DFT results

Calculations on CsRbCaBr4 in I4mm with r2SCAN+rVV10 yield an effective mass of electrons in the (001) plane of 0.39 mₑ and an electron effective mass me* along the c direction of 0.41 mₑ.
With r2SCAN meta-GGA, we obtain for hexagonal Zr₅Ti in P6̄2m a reflectance at a wavelength of 450 nm of 63 %, a reflectance at a wavelength of 550 nm of 63 %, a reflectance at a wavelength of 633 nm of 61 % and a reflectance at a wavelength of 650 nm of 61 %.
With r2SCAN with spin–orbit coupling, we obtain for monoclinic KAc₂(IO₆)(O₂) in P2/m a SOC-induced valence-band spin splitting of 0.00 meV, a valence-band spin-splitting coefficient α of 0.00 eV Å, a spin splitting of the conduction band of 0.00 meV and a coefficient α of the linear-in-k spin splitting in the conduction band of 0.00 eV Å.
Calculations on cubic CoRhZnAl in F4̄3m with r2SCAN meta-GGA yield a cell volume per atom of 13 Å³/atom.